Calculated properties

When Na2MgSnS4 (I-42m, no. 121) is calculated with PET-MAD-S 1.6+D3(BJ) (machine-learned potential), the modulus of rigidity (Hill average) is 15.56 GPa, the E_VRH is 40.73 GPa, the stiffness matrix element C11 is 50.72 GPa, the stiffness matrix element C12 is 29.90 GPa, the stiffness matrix element C13 is 11.72 GPa and the stiffness matrix element C33 is 121.7 GPa.
We ran vdW-DF-cx on HfMoCo2Si4 (Pmmm, no. 47) and found that its DOS near E_F (about ±0.2 eV) is 0.567 states/eV per atom.
We ran DFT-r2SCAN on NaCaCoH6 (F-43m) and found that its volume is 9.3 Å3/atom.
When ScBiO3 (C2/m, no. 12) is calculated with WC, the hole effective mass m_h* harmonically averaged over directions is 2.058 m_0.